Computed values

Pt₆CrV in P4/mmm, #123
functional: WC
total magnetic moment per atom: 0.50 μ_B/atom

EuFCl in P4/nmm, #129, +2% uniaxial deformation along [001], cell otherwise fixed
functional: TASK
total magnetic moment per atom: 2.33 μ_B/atom

GaFe₃N in Cmcm, #63, ε_biax = +1.5% in the (001) plane, all other strains zero
functional: HSE
total magnetic moment per atom: 1.93 μ_B/atom

GaFeV₂N in P4/mmm, #123
functional: DFT-LDA
total magnetic moment per atom: 0.31 μ_B/atom

Ni₂PtCo in P4/mmm, #123
functional: GGA-PBEsol
total magnetic moment per atom: 0.89 μ_B/atom

MoO₂ (molybdenum(IV) oxide) in Pa3̄, #205
functional: SCAN+rVV10
total magnetic moment per atom: 0.67 μ_B/atom

ordered MnCo₂Sn₀.₇₅Si₀.₂₅ in R3̄m, #166
functional: GGA-PBEsol
total magnetic moment per atom: 1.25 μ_B/atom

Co3Ni4 in R3
functional: WC
total magnetic moment per atom: 1.06 μ_B/atom

CrMn₂GeS₆ in R3, #146, uniaxial [0001] strain of +4.5%
functional: SOGGA11
total magnetic moment per atom: 0.60 μ_B/atom

BiFeCu in P4/nmm, #129
functional: rVV10
total magnetic moment per atom: 0.81 μ_B/atom

Mn₃Ta₂Ge in R3̄m, #166, 120° magnetic order
functional: AM05
total magnetic moment per atom: 0.00 μ_B/atom

AlCo₂Mn in Fm3̄m, #225, biaxial ε_∥ = +1.5%, (001) plane
functional: GGA-PBEsol
total magnetic moment per atom: 1.00 μ_B/atom
observed: unstrained AlCo2Mn (Fm-3m): saturation moment per atom = 1.01 μB (bulk)

Tl2MnSiTe4 in I-42m
functional: r²SCAN
total magnetic moment per atom: 0.00 μ_B/atom

AlGd₃O in P4̄m2, #115, 1.5 GPa
functional: HSE12s
total magnetic moment per atom: 0.00 μ_B/atom

ScFeC2 in Amm2, +0.8% biaxial strain in the (001) plane
functional: HSE
total magnetic moment per atom: 0.45 μ_B/atom

NiCo₇Rh₂ in P3m1, #156, 20 GPa
functional: GGA-PBEsol
total magnetic moment per atom: 1.24 μ_B/atom

SbNiF₆ in R3̄, #148, 6 GPa
functional: HSE12s
total magnetic moment per atom: 0.12 μ_B/atom

Ni₂Np in R3̄m, #166, uniaxial [0001] strain of +0.5%
functional: r²SCAN
total magnetic moment per atom: 0.00 μ_B/atom
observed: unstrained Ni2Np (Fd-3m): saturation moment per atom = 0.4 μB

Ni₂Au₂TeO₆ in C2/m, #12, cell parameters taken from Ag₂Ni₂TeO₆
functional: GGA-PBEsol
total magnetic moment per atom: 0.35 μ_B/atom

Pb₃SnIn₂Fe₆ in Imm2, #44, 9 GPa
functional: DFT-LDA
remark: not the ground state
total magnetic moment per atom: 0.89 μ_B/atom

CoIrScGe in F4̄3m, #216, cell parameters taken from ScIrCoSn
functional: r²SCAN
total magnetic moment per atom: 0.27 μ_B/atom

Cu₂EuBaSe₂F₂ in P4mm, #99
functional: r²SCAN
total magnetic moment per atom: 0.87 μ_B/atom

AlVO₃ in P6₃/mmc, #194
functional: r²SCAN
total magnetic moment per atom: 0.40 μ_B/atom

Ni₃Pt₄Cr in I4/mmm, #139, uniaxial [001] strain of -2.4%
functional: HSE
total magnetic moment per atom: 0.93 μ_B/atom

Ni₂PtFeSi₅ in Imm2, #44
functional: DFT-LDA
total magnetic moment per atom: 0.00 μ_B/atom

Ni₇PdPtMn₃ in Pmmm, #47, 6 GPa
functional: WC
total magnetic moment per atom: 1.17 μ_B/atom

PdAgCo₂ in P2₁/m, #11, cell parameters taken from Co₂NiPd
functional: HSE
total magnetic moment per atom: 1.07 μ_B/atom

VGa2O4 in Imma
functional: N12
total magnetic moment per atom: 0.39 μ_B/atom

UPdZn4 in F-43m
functional: GGA-PBEsol
total magnetic moment per atom: 0.50 μ_B/atom

VPbNO₂ in P4/mmm, #123, cell parameters taken from PbTaNO₂
functional: GGA-PBEsol
total magnetic moment per atom: 0.00 μ_B/atom

SnMnTl₂Te₄ in I4̄2m, #121
functional: HSE
total magnetic moment per atom: 0.00 μ_B/atom

Al₅Mn₂Mg in I4/mmm, #139
functional: GGA-PBEsol
total magnetic moment per atom: 0.00 μ_B/atom